rhombohedral MoS2 (R-3m), lattice parameters set to HfS2 values by DFT (LDA) => electronic density of states near the Fermi level (within about 0.2 eV) 0.932 states/eV per atom, average Fermi velocity 1.886 10⁵ m/s, maximum spin magnetic moment on a single atom 0.000 μ_B
Nb2CSb MAX phase by DFT-r2SCAN => enthalpy of formation -0.51 eV per atom
trigonal SnGe5 (P3m1), at p = 6 GPa by GFN1-xTB (tight binding) => atomic volume 23.7 Å^3/atom
MgHfN2 (Pnma) by DFT-r2SCAN => atomic volume 12.9 Å^3/atom
tetragonal CGe2Si5 (I-42m) by DFT-HSE06 => theoretical bandgap energy 0.74 eV
Na2YBiTeSe3 (Pm) by DFT-r2SCAN => enthalpy of formation -1.34 eV per atom
monoclinic Bi4SOSe2Cl4 (Cm), under uniaxial strain of +3% in the [001] direction by rVV10 (remark: without LO-TO splitting) => highest Γ-point phonon frequency 413 cm-1
Al6Sn5 (R-3c) by DFT-PBEsol (remark: doubtful: the gap is so narrow that the bands may be inverted) => electron effective mass m* 0.18 mₑ
tetragonal MgSnGe2O4 (I4mm) by MVS (remark: doubtful) => directionally averaged hole effective mass (harmonic mean) 2.068 mₑ
Co2PdPt5 (I4/mmm) by MS0 => theoretical bandgap energy 0.00 eV
orthorhombic Sc4As3S (Cmmm) by r2SCAN+SOC => enthalpy of formation -1.78 eV per atom
cubic Co2AlSi (Fm-3m), (110) in-plane biaxial strain of +0.8% by DFT (LDA) => atomic volume 10.6 Å^3/atom
tetragonal HfScAg8 (P4/m) by WC => enthalpy of formation -0.15 eV per atom
rhombohedral CaMg2P2O8 (R-3) by DFT-r2SCAN => wavenumber of the lowest-lying optical phonon at the Brillouin zone centre (negative if imaginary) -53.04 cm-1, average high-frequency dielectric constant 2.806, direction-averaged n(0) 1.675, signed birefringence (n_ε − n_ω) -0.004
tetragonal Cd2AsI (I-42d) by r2SCAN+D3(BJ) => directionally averaged hole effective mass (harmonic mean) 0.643 mₑ
trigonal Ga2AlAsBi2 (P3m1), lattice parameters set to Ga2AlAsSb2 values by DFT-HSE06 => theoretical bandgap energy 0.00 eV